formula, symmetry, method, remark, formation energy per atom [eV atom⁻¹]
Pb2SSe, C2/m, PBEsol, -, -0.56
BaO₆PbRuSr, No. 82, PBEsol, doubtful: it includes the strain energy of another functional's geometry, -1.82
Ba₃CaN₂O, No. 123, PBE, -, -0.92
Fe₆MnPt, No. 123, PBEsol, doubtful, 0.00
AlN₃Sc₂, No. 15, LDA, doubtful: it includes the strain energy of another functional's geometry, -2.01
GeNiPtSi, No. 6, LDA, doubtful: it includes the strain energy of another functional's geometry, -0.52
Rb5Fe2NiO6, I-42d, PBE+U, -, -1.41
AlBP₂, No. 156, PET-OMat-S+D3(BJ) (machine-learned potential), -, -0.23
In₃O₆Sc, No. 8, r²SCAN, -, -2.29
PbMgS2, R3m, PET-MAD-S 1.6 (machine-learned potential), -, -1.05
cubic perovskite CaO₃Ru, -, r²SCAN, -, -1.93
HfO₄V, No. 166, r²SCAN, -, -3.04
Ga₆N₅P, No. 8, MACE-MPA-0 (machine-learned potential), -, -0.35
ordered ZnSe₀.₅Te₀.₅, No. 160, TPSS, doubtful: it includes the strain energy of another functional's geometry, -0.52
O₈Sn₃Zr, No. 3, PBE, -, -1.91
C₅Si₄Zr, No. 160, PET-OMAD-S+D3(BJ) (machine-learned potential), -, -0.13